AuAgIn, (001)-oriented film, about 9 Å thick, with Sn for the outermost Au by HSEsol (remark: doubtful) => E_vac − EF 4.14 eV
MgIrZn, (110)-oriented film, about 9 Å thick, with In for the outermost Mg by WC => E_vac − EF 4.71 eV
orthorhombic VNi3 (space group Pmmn, orthorhombic), (100)-oriented surface, 6.1 Å film by r2SCAN+rVV10 => E_vac − EF 5.11 eV
rhombohedral CaPd2NiGa4 (space group R-3m, rhombohedral), (10-10)-oriented surface, 6.0 Å film by N12 => E_vac − EF 3.77 eV
tetragonal Zr5Ga3 (space group I4/mcm, tetragonal), (101)-oriented surface, 9.5 Å film by GGA-PBEsol => E_vac − EF 3.76 eV
LaCuIn2, (001)-oriented film, about 11 Å thick (on the ordered crystal's own axes), with Ga for the outermost In by GGA-PBEsol => E_vac − EF 3.91 eV
MnAu2Zn (space group Fm-3m), (110) surface, 4.4 Å film by GGA-PBEsol => E_vac − EF 4.60 eV
monoclinic La4GeSb (space group P21/m, monoclinic), (100)-oriented surface, 12.2 Å film by r2SCAN+SOC => E_vac − EF 2.36 eV
cubic TiTaMoRh (space group F-43m, cubic), (110)-oriented surface, 6.6 Å film by optB88-vdW => E_vac − EF 4.38 eV
orthorhombic Ni3Cu2Ga (space group Cmmm, orthorhombic), (010)-oriented surface, 10.9 Å film by BEEF-vdW => E_vac − EF 4.90 eV
tetragonal SrCuGe (space group I41md, tetragonal), (110)-oriented surface, 7.6 Å film by r2SCAN+D3(BJ) => E_vac − EF 3.40 eV
RuPtNi3Al5 (space group P4mm), (110) surface, 4.2 Å film by vdW-DF2 => E_vac − EF 4.98 eV
NiAuIn2, (11-20)-oriented film, about 8 Å thick, with Ag for the outermost In by MGGAC => E_vac − EF 4.45 eV
CaPd2Sn, (100)-oriented film, about 8 Å thick (on the ordered crystal's own axes), with Al for the outermost Sn by r²SCAN => E_vac − EF 2.79 eV
LuAgSn, (10-10)-oriented film, about 8 Å thick, with Li for the outermost Ag by r²SCAN => E_vac − EF 3.74 eV
CoNi3 (space group P-6m2), (11-20) surface, 4.9 Å film by r²SCAN => E_vac − EF 4.38 eV
tetragonal NpCuPO (space group P4/nmm, tetragonal), (100)-oriented surface, 3.7 Å film by GGA-PBEsol => E_vac − EF 4.15 eV
Sc5HfN4, (100)-oriented film, about 13 Å thick (on the ordered crystal's own axes), with In for the outermost Sc by DFT-LDA => E_vac − EF 3.78 eV
tetragonal Sc2TiNbGe2 (space group P-4m2, tetragonal), (001)-oriented surface, 14.6 Å film by r²SCAN => E_vac − EF 2.83 eV
tetragonal Pt2Au (space group I4/mmm, tetragonal), (100)-oriented surface, 4.2 Å film by HSE (remark: doubtful) => E_vac − EF 5.07 eV
tetragonal Sc5Co4Pd (space group P4/mmm, tetragonal), (110)-oriented surface, 4.3 Å film by r2SCAN+rVV10 => E_vac − EF 3.35 eV
tetragonal SrRu2SiP (space group I4mm, tetragonal), (100)-oriented surface, 4.1 Å film by BEEF-vdW => E_vac − EF 4.17 eV
tetragonal Ti2Ga3 (space group P4/m, tetragonal), (100)-oriented surface, 15.5 Å film by r²SCAN => E_vac − EF 4.15 eV
hexagonal ScNbN2 (space group P63/mmc, hexagonal), (11-20)-oriented surface, 6.1 Å film by r²SCAN => E_vac − EF 3.21 eV